{"compound": "MoCaO3", "space_group": "Pnma", "method": "constrained RPA (on r²SCAN's bands without spin)", "JH (cRPA, frontier d bands) [eV]": 0.30, "ratio (cost of electron transfer between two ions)/(orbital broadening by hopping)": 0.81, "U/W (cRPA, frontier d bands)": 0.96, "constrained-RPA on-site interaction U for the frontier d manifold [eV]": 3.1}
{"compound": "Na2NbSe3", "space_group": "P-31m", "method": "constrained RPA (on r²SCAN's bands without spin)", "JH (cRPA, frontier d bands) [eV]": 0.24, "ratio (cost of electron transfer between two ions)/(orbital broadening by hopping)": 0.79, "U/W (cRPA, frontier d bands)": 1.35, "constrained-RPA on-site interaction U for the frontier d manifold [eV]": 1.8}
{"compound": "2H-NbSe2", "space_group": "P63/mmc", "method": "constrained RPA (on r²SCAN's bands without spin)", "JH (cRPA, frontier d bands) [eV]": 0.19, "ratio (cost of electron transfer between two ions)/(orbital broadening by hopping)": 0.24, "U/W (cRPA, frontier d bands)": 0.23, "constrained-RPA on-site interaction U for the frontier d manifold [eV]": 1.3}
{"compound": "V2CaSrO6", "space_group": "Pmc2_1", "method": "constrained RPA (on r²SCAN's bands without spin)", "JH (cRPA, frontier d bands) [eV]": 0.41, "ratio (cost of electron transfer between two ions)/(orbital broadening by hopping)": 0.98, "U/W (cRPA, frontier d bands)": 1.43, "constrained-RPA on-site interaction U for the frontier d manifold [eV]": 3.3}
{"compound": "TiLiO2", "space_group": "I4_1/amd", "method": "constrained RPA (on r²SCAN's bands without spin)", "JH (cRPA, frontier d bands) [eV]": 0.45, "ratio (cost of electron transfer between two ions)/(orbital broadening by hopping)": 1.01, "U/W (cRPA, frontier d bands)": 1.48, "constrained-RPA on-site interaction U for the frontier d manifold [eV]": 4.7}
{"compound": "LiNb2O5", "space_group": "Cmcm", "method": "constrained RPA (on r²SCAN's bands without spin)", "JH (cRPA, frontier d bands) [eV]": 0.30, "U/W (cRPA, frontier d bands)": 1.25, "constrained-RPA on-site interaction U for the frontier d manifold [eV]": 3.6}
{"compound": "VO2(M1)", "space_group": "P2_1/c", "method": "constrained RPA (on r²SCAN's bands without spin)", "JH (cRPA, frontier d bands) [eV]": 0.44, "ratio (cost of electron transfer between two ions)/(orbital broadening by hopping)": 1.07, "U/W (cRPA, frontier d bands)": 0.59, "constrained-RPA on-site interaction U for the frontier d manifold [eV]": 3.5}
{"compound": "V2Ba3O7", "space_group": "I4/mmm", "method": "constrained RPA (on r²SCAN's bands without spin)", "JH (cRPA, frontier d bands) [eV]": 0.41, "ratio (cost of electron transfer between two ions)/(orbital broadening by hopping)": 1.25, "U/W (cRPA, frontier d bands)": 1.51, "constrained-RPA on-site interaction U for the frontier d manifold [eV]": 3.4}